Calculated properties

1. CaF7NaNi2 (space group Imma, orthorhombic): PBE+U largest spin moment on one atom 1.840 μB